Calculated properties

compound & symmetry & system & method & result & measured \\
\hline
WCo5NiAl & P4/mmm & - & r²SCAN & largest atomic moment 1.46 μB; magnetisation 0.00 T; size of the spin polarisation at Fermi level 0.00 % & - \\
NiVTcO7 & P-3 & - & r2SCAN+U+rVV10 & energy above competing phases 22 meV/atom & - \\
Fe5Co4 & I4/mmm & (107) surface & r²SCAN & work function 4.63 eV & - \\
BPH & Cm & - & HSEsol & formation energy -0.31 eV/atom & - \\
K2Pd6Si(210) surface & Fm-3m & - & r²SCAN & work function 3.01 eV & - \\
KSn2I4Br & P21/c & - & r²SCAN & electronic permittivity by r2SCAN 5.14 & - \\
Sc4Hf9S24 & C2/m & - & r2SCAN+rVV10 & shear modulus 28 GPa; Young's modulus 68 GPa & - \\
InAs3O9 & P21/c & - & HSE06 & computed least direct gap 4.82 eV; computed band gap with spin-orbit coupling 4.70 eV & - \\
CdSiP2 & P4_12_12 & - & r2SCAN+rVV10 & shear modulus 22 GPa; Young's modulus 59 GPa & - \\
ScZrCo2Si2(20-1) surface & P2_1/m & - & r²SCAN & work function 3.78 eV & - \\
Ca3Ni2GeSi3O15 & P-1 & - & r²SCAN & volume 10.7 Å³/atom & - \\
Gd8Si4O19 & P2_1 & - & r²SCAN & formation energy -3.50 eV/atom & - \\
Na9W3SbS16 & P-4 & - & r²SCAN & volume 25.9 Å³/atom & - \\
CoCrO4 & Cmcm & - & r2SCAN+U & density 4.07 g/cm³; energy above competing phases -36 meV/atom & CoCrO4 (phase not stated): density = 4 g/cm³ (298 K) \\
ZnScInSnO6 & R3 & - & r²SCAN & formation energy -2.27 eV/atom & - \\
Na3BO3 & P21/c & - & r²SCAN & computed least direct gap 3.83 eV & - \\